Computed values

When a 3-atom Re cluster on α-cristobalite SiO2(101) with 2.4 OSiMe3 and 2.4 OH per nm² (lowest flat-lying form) is calculated with r2SCAN+rVV10 (remark: may include a change of the surface itself; an atom lies within the surface), the shortest Re-Re distance within the cluster is 2.18 Å, the shortest distance to a surface H atom is 1.86 Å, the net Bader charge on the cluster is 0.30 e, the net Hirshfeld spin moment on the cluster is 0.9 μB and the adhesion energy against the free cluster frozen in this shape (positive if bound) is 2.12 eV.
When a 4-atom rhenium nucleus on the clean distorted cubic TaN(100) surface (most stable horizontal arrangement) is calculated with GGA-PBEsol (remark: a soft, vacancy-free slab, unlike the real crystal), the shortest Re-Re distance within the cluster is 2.41 Å, the shortest distance to a surface N atom is 2.00 Å, the net Bader charge on the cluster is -0.19 e, the net Hirshfeld spin moment on the cluster is 0.0 μB and the adhesion energy against the free cluster frozen in this shape (positive if bound) is 11.89 eV.
We ran r2SCAN+rVV10 on 2-atom rhenium cluster on the (111) surface of iridium (most stable horizontal arrangement) and found that its shortest Re-Re distance within the cluster is 2.33 Å, its shortest distance to a surface Ir atom is 2.34 Å, its net Bader charge on the cluster is 0.74 e, its net Hirshfeld spin moment on the cluster is 0.0 μB and its adhesion energy against the free cluster frozen in this shape (positive if bound) is 9.30 eV.
We ran r2SCAN+rVV10 on 4-atom rhenium cluster on the (110) surface of molybdenum (most stable horizontal arrangement) and found that its shortest Re-Re distance within the cluster is 2.47 Å, its shortest distance to a surface Mo atom is 2.47 Å, its net Bader charge on the cluster is -1.37 e, its net Hirshfeld spin moment on the cluster is 0.0 μB and its adhesion energy against the free cluster frozen in this shape (positive if bound) is 17.07 eV.